DFT results

crystal  space group  theory  result
K4TlI5  I4/mmm  r²SCAN+rVV10  Tl-site Vzz 0.46 ×10²¹ V/m²; (Vxx − Vyy)/Vzz at the Tl site 0.00
Sr2CrWO6  P21/c  r²SCAN+U  Sr-site Vzz -2.28 ×10²¹ V/m²; (Vxx − Vyy)/Vzz at the Sr site 0.36; absolute value of the nuclear quadrupole coupling constant of strontium 16.8 MHz; highest NQR transition frequency for Sr 2.77 MHz; Cr-site Vzz 3.22 ×10²¹ V/m²; (Vxx − Vyy)/Vzz at the Cr site 0.43
Y3Fe7Ga2  #166  r²SCAN  Ga-site Vzz -8.03 ×10²¹ V/m²; (Vxx − Vyy)/Vzz at the Ga site 0.00; absolute value of the nuclear quadrupole coupling constant of gallium 33.2 MHz; highest NQR transition frequency for Ga 16.6 MHz
MgHfZrCu  #99  r²SCAN  Mg-site Vzz -0.82 ×10²¹ V/m²; (Vxx − Vyy)/Vzz at the Mg site 0.00; absolute value of the nuclear quadrupole coupling constant of magnesium 3.94 MHz; highest NQR transition frequency for Mg 1.18 MHz; Hf-site Vzz -1.35 ×10²¹ V/m²; (Vxx − Vyy)/Vzz at the Hf site 0.00
CuInI4  #82  r²SCAN+rVV10  Cu-site Vzz -0.56 ×10²¹ V/m²; (Vxx − Vyy)/Vzz at the Cu site 0.00; absolute value of the nuclear quadrupole coupling constant of copper 2.95 MHz; highest NQR transition frequency for Cu 1.48 MHz; In-site Vzz 0.197 ×10²¹ V/m²; (Vxx − Vyy)/Vzz at the In site 0.00
Mg3Ni2Zn  Fd-3m  r²SCAN  Mg-site Vzz -1.33 ×10²¹ V/m²; (Vxx − Vyy)/Vzz at the Mg site 0.47; absolute value of the nuclear quadrupole coupling constant of magnesium 6.40 MHz; highest NQR transition frequency for Mg 1.85 MHz; Ni-site Vzz -1.19 ×10²¹ V/m²; (Vxx − Vyy)/Vzz at the Ni site 0.00
Sr6Sb2ON  Fm-3m  r²SCAN+rVV10  N-site Vzz 0.00 ×10²¹ V/m²
Ni12GeSb3  #123  r²SCAN  Ge-site Vzz -1.18 ×10²¹ V/m²; (Vxx − Vyy)/Vzz at the Ge site 0.00; absolute value of the nuclear quadrupole coupling constant of germanium 5.59 MHz; highest NQR transition frequency for Ge 0.931 MHz
Ba12MgAg5  Immm  r²SCAN  Mg-site Vzz -0.12 ×10²¹ V/m²; (Vxx − Vyy)/Vzz at the Mg site 0.38; absolute value of the nuclear quadrupole coupling constant of magnesium 0.586 MHz; highest NQR transition frequency for Mg 0.171 MHz
C14H8Br2F2O2  #14  r²SCAN+rVV10  O-site Vzz 17.7 ×10²¹ V/m²; (Vxx − Vyy)/Vzz at the O site 0.76; absolute value of the nuclear quadrupole coupling constant of oxygen 11.0 MHz; highest NQR transition frequency for O 3.02 MHz; Br-site Vzz 73.7 ×10²¹ V/m²; (Vxx − Vyy)/Vzz at the Br site 0.05
Fe4Ni15Ge  #123  r²SCAN  Ge-site Vzz 0.61 ×10²¹ V/m²; (Vxx − Vyy)/Vzz at the Ge site 0.00; absolute value of the nuclear quadrupole coupling constant of germanium 2.90 MHz; highest NQR transition frequency for Ge 0.484 MHz
RbCmO2  #166  r²SCAN  Rb-site Vzz -10.3 ×10²¹ V/m²; (Vxx − Vyy)/Vzz at the Rb site 0.01; absolute value of the nuclear quadrupole coupling constant of rubidium 33.3 MHz; highest NQR transition frequency for Rb 16.7 MHz; O-site Vzz 0.103 ×10²¹ V/m²; (Vxx − Vyy)/Vzz at the O site 0.12
CsPCl6  R-3m  r²SCAN+rVV10  Cs-site Vzz 2.99 ×10²¹ V/m²; (Vxx − Vyy)/Vzz at the Cs site 0.00; absolute value of the nuclear quadrupole coupling constant of cesium 0.248 MHz; highest NQR transition frequency for Cs 0.053 MHz; P-site Vzz -0.02 ×10²¹ V/m²; (Vxx − Vyy)/Vzz at the P site 0.00
Fe2MnAl  #71  r²SCAN  Al-site Vzz 0.77 ×10²¹ V/m²; (Vxx − Vyy)/Vzz at the Al site 0.03; absolute value of the nuclear quadrupole coupling constant of aluminum 2.73 MHz; highest NQR transition frequency for Al 0.818 MHz
Y2Pt2Ge  #15  r²SCAN  Y-site Vzz 4.42 ×10²¹ V/m²; (Vxx − Vyy)/Vzz at the Y site 0.91; Ge-site Vzz 3.56 ×10²¹ V/m²; (Vxx − Vyy)/Vzz at the Ge site 0.31; absolute value of the nuclear quadrupole coupling constant of germanium 16.9 MHz; highest NQR transition frequency for Ge 2.79 MHz
Pd7Cu2Zn2  C2/m  r²SCAN  Cu-site Vzz -1.41 ×10²¹ V/m²; (Vxx − Vyy)/Vzz at the Cu site 0.01; absolute value of the nuclear quadrupole coupling constant of copper 7.50 MHz; highest NQR transition frequency for Cu 3.75 MHz; Zn-site Vzz -1.57 ×10²¹ V/m²; (Vxx − Vyy)/Vzz at the Zn site 0.51
Co2CuGe2  #51  r²SCAN  Cu-site Vzz 4.85 ×10²¹ V/m²; (Vxx − Vyy)/Vzz at the Cu site 0.12; absolute value of the nuclear quadrupole coupling constant of copper 25.8 MHz; highest NQR transition frequency for Cu 12.9 MHz
NaMn6(P3O10)(P2O7)2  #11  r²SCAN+U  Na-site Vzz 0.69 ×10²¹ V/m²; (Vxx − Vyy)/Vzz at the Na site 0.71; absolute value of the nuclear quadrupole coupling constant of sodium 1.74 MHz; highest NQR transition frequency for Na 0.943 MHz
LiPbGaF6  #149  r²SCAN  Ga-site Vzz 0.26 ×10²¹ V/m²; (Vxx − Vyy)/Vzz at the Ga site 0.00; absolute value of the nuclear quadrupole coupling constant of gallium 1.08 MHz; highest NQR transition frequency for Ga 0.541 MHz; F-site Vzz 8.35 ×10²¹ V/m²; (Vxx − Vyy)/Vzz at the F site 0.37
potassium hexafluorotitanate  #225  r²SCAN  K-site Vzz 0.00 ×10²¹ V/m²; Ti-site Vzz 0.00 ×10²¹ V/m²; F-site Vzz 2.90 ×10²¹ V/m²; (Vxx − Vyy)/Vzz at the F site 0.00
Ni5B2  #15  r²SCAN  B-site Vzz -0.33 ×10²¹ V/m²; (Vxx − Vyy)/Vzz at the B site 0.33; absolute value of the nuclear quadrupole coupling constant of boron 0.326 MHz; highest NQR transition frequency for B 0.166 MHz
tungsten sulfoselenide  #164  r²SCAN+rVV10  W-site Vzz -16.8 ×10²¹ V/m²; (Vxx − Vyy)/Vzz at the W site 0.00; Se-site Vzz -8.18 ×10²¹ V/m²; (Vxx − Vyy)/Vzz at the Se site 0.00; S-site Vzz -4.85 ×10²¹ V/m²; (Vxx − Vyy)/Vzz at the S site 0.00
Y3NiIr2In3  #189  r²SCAN  Y-site Vzz 4.79 ×10²¹ V/m²; (Vxx − Vyy)/Vzz at the Y site 0.89; Ni-site Vzz 2.52 ×10²¹ V/m²; (Vxx − Vyy)/Vzz at the Ni site 0.00; absolute value of the nuclear quadrupole coupling constant of nickel 9.86 MHz; highest NQR transition frequency for Ni 4.93 MHz
SrLa2Co3O9  P-1  r²SCAN+U  Sr-site Vzz 3.39 ×10²¹ V/m²; (Vxx − Vyy)/Vzz at the Sr site 0.44; absolute value of the nuclear quadrupole coupling constant of strontium 25.0 MHz; highest NQR transition frequency for Sr 4.09 MHz
Rb4AgPu3O12  #87  r²SCAN+U  Rb-site Vzz 2.67 ×10²¹ V/m²; (Vxx − Vyy)/Vzz at the Rb site 0.39; absolute value of the nuclear quadrupole coupling constant of rubidium 8.63 MHz; highest NQR transition frequency for Rb 4.42 MHz; Ag-site Vzz -1.51 ×10²¹ V/m²; (Vxx − Vyy)/Vzz at the Ag site 0.00
ScZnGa  P63/mmc  r²SCAN  Sc-site Vzz -2.21 ×10²¹ V/m²; (Vxx − Vyy)/Vzz at the Sc site 0.00; absolute value of the nuclear quadrupole coupling constant of scandium 11.8 MHz; highest NQR transition frequency for Sc 2.52 MHz; Zn-site Vzz 5.55 ×10²¹ V/m²; (Vxx − Vyy)/Vzz at the Zn site 0.00
C3H18N9O8Ta  #7  r²SCAN+rVV10  Ta-site Vzz -14.7 ×10²¹ V/m²; (Vxx − Vyy)/Vzz at the Ta site 0.44; absolute value of the nuclear quadrupole coupling constant of tantalum 1126 MHz; highest NQR transition frequency for Ta 236 MHz
Ag3CuS2  #88  r²SCAN  Cu-site Vzz -7.99 ×10²¹ V/m²; (Vxx − Vyy)/Vzz at the Cu site 0.13; absolute value of the nuclear quadrupole coupling constant of copper 42.5 MHz; highest NQR transition frequency for Cu 21.3 MHz; S-site Vzz 3.43 ×10²¹ V/m²; (Vxx − Vyy)/Vzz at the S site 0.93
Ba3AlO5  I4/mcm  r²SCAN  Al-site Vzz -1.22 ×10²¹ V/m²; (Vxx − Vyy)/Vzz at the Al site 0.00; absolute value of the nuclear quadrupole coupling constant of aluminum 4.33 MHz; highest NQR transition frequency for Al 1.30 MHz
MgPaUO6  #163  r²SCAN  Mg-site Vzz 0.27 ×10²¹ V/m²; (Vxx − Vyy)/Vzz at the Mg site 0.00; absolute value of the nuclear quadrupole coupling constant of magnesium 1.28 MHz; highest NQR transition frequency for Mg 0.384 MHz; O-site Vzz -2.01 ×10²¹ V/m²; (Vxx − Vyy)/Vzz at the O site 0.57
Ti3Co2Ni  P4/mmm  r²SCAN  Co-site Vzz 0.09 ×10²¹ V/m²; (Vxx − Vyy)/Vzz at the Co site 0.00; absolute value of the nuclear quadrupole coupling constant of cobalt 0.878 MHz; highest NQR transition frequency for Co 0.188 MHz; Ni-site Vzz -0.41 ×10²¹ V/m²; (Vxx − Vyy)/Vzz at the Ni site 0.00
Zr4Ga2Al9Si  #47  r²SCAN  Ga-site Vzz 10.5 ×10²¹ V/m²; (Vxx − Vyy)/Vzz at the Ga site 0.20; absolute value of the nuclear quadrupole coupling constant of gallium 43.5 MHz; highest NQR transition frequency for Ga 21.9 MHz; Si-site Vzz 3.82 ×10²¹ V/m²; (Vxx − Vyy)/Vzz at the Si site 0.00